r2SCAN+U run on MnGaNbO6 [P42nm] finished: rms displacement at 298 K (Mn, c) = 0.050 Å, rms displacement at 298 K (Mn, perpendicular to c) = 0.057 Å, rms displacement at 298 K (Ga, c) = 0.054 Å, rms displacement at 298 K (Ga, perpendicular to c) = 0.069 Å, rms displacement at 298 K (Nb, c) = 0.054 Å, rms displacement at 298 K (Nb, perpendicular to c) = 0.066 Å
r2SCAN run on Ag2MgGeO4 [I-4] finished: rms displacement at 298 K (Ag, c) = 0.220 Å, rms displacement at 298 K (Ag, perpendicular to c) = 0.145 Å, rms displacement at 298 K (Mg, c) = 0.112 Å, rms displacement at 298 K (Mg, perpendicular to c) = 0.109 Å, rms displacement at 298 K (Ge, c) = 0.107 Å, rms displacement at 298 K (Ge, perpendicular to c) = 0.098 Å